Calculated properties

AcNbO<sub>4</sub> (I4<sub>1</sub>/amd, no. 141); HSE06; formation energy per atom: -3.2 eV atom⁻¹
CuAuBr<sub>4</sub> (P1, no. 1); r2SCAN+D4; formation energy per atom: -0.3 eV atom⁻¹
KAg<sub>2</sub>PO<sub>4</sub> (I-42m, no. 121); r2SCAN+rVV10; formation energy per atom: -1.7 eV atom⁻¹
RbLuTe<sub>2</sub> (P6<sub>3</sub>/mmc, no. 194); r2SCAN; formation energy per atom: -1.6 eV atom⁻¹
MgCoMnF<sub>6</sub> (C2/m, no. 12); r2SCAN+U; formation energy per atom: -3.0 eV atom⁻¹
KLiHgCl<sub>4</sub> (Ama2, no. 40); r2SCAN+rVV10; formation energy per atom: -1.6 eV atom⁻¹
triclinic IrTe2 (P-1); r2SCAN+rVV10; formation energy per atom: -0.3 eV atom⁻¹
Gd<sub>3</sub>Rh<sub>2</sub>IrSn<sub>3</sub> (P-62m, no. 189); r2SCAN; formation energy per atom: -0.9 eV atom⁻¹
SrP<sub>2</sub>N<sub>4</sub> (C2, no. 5); r2SCAN; formation energy per atom: -1.0 eV atom⁻¹
Fe<sub>3</sub>InN (Pm-3m, no. 221); r2SCAN; formation energy per atom: 0.0 eV atom⁻¹
KMoF<sub>4</sub> (C2/c, no. 15); r2SCAN; formation energy per atom: -2.8 eV atom⁻¹
Mg5Ag (Amm2); r2SCAN; formation energy per atom: -0.1 eV atom⁻¹
Ca<sub>2</sub>Lu<sub>2</sub>O<sub>5</sub> (R3m, no. 160); r2SCAN; formation energy per atom: -3.4 eV atom⁻¹
YFeI (P-3m1, no. 164), spin polarisation off; r2SCAN+rVV10; formation energy per atom: -0.6 eV atom⁻¹
Li<sub>2</sub>CoF<sub>4</sub> (P1, no. 1); r2SCAN; formation energy per atom: -2.7 eV atom⁻¹
Ba2GaSi3 (Pmm2); r2SCAN; formation energy per atom: -0.5 eV atom⁻¹
NaGdO<sub>2</sub> (R-3m, no. 166); r2SCAN; formation energy per atom: -2.9 eV atom⁻¹
CoGaS<sub>3</sub> (Cmc2<sub>1</sub>, no. 36); r2SCAN+rVV10; formation energy per atom: -0.6 eV atom⁻¹
LiBS<sub>2</sub> (Fmmm, no. 69); r2SCAN; formation energy per atom: -0.8 eV atom⁻¹
LaMn2Ni3 (P6/mmm); r2SCAN; formation energy per atom: -0.2 eV atom⁻¹
LaAuAs2 (Amm2); r2SCAN; formation energy per atom: -0.9 eV atom⁻¹
Sr<sub>3</sub>Ca<sub>5</sub>Bi<sub>4</sub> (P4mm, no. 99); r2SCAN; formation energy per atom: -1.0 eV atom⁻¹
Mg<sub>2</sub>InO<sub>2</sub>(BO<sub>3</sub>) (Pm, no. 6); r2SCAN; formation energy per atom: -2.6 eV atom⁻¹
RbCoCrF<sub>6</sub> (F-43m, no. 216); r2SCAN; formation energy per atom: -2.8 eV atom⁻¹